Computed values

r2SCAN meta-GGA predicts that a dilute Mg solute in L10 CuNi (remark: it replaces Ni; with a chemical potential of 0.0 eV for the replaced atom) has a solution energy relative to the elemental solute of -0.36 eV. r2SCAN meta-GGA gives a dilute Nb solute in Cu4Hf3Si2 (P-62m) (remark: it replaces Hf; with a chemical potential of -0.9 eV for the replaced atom) a solution energy relative to the elemental solute of -0.14 eV.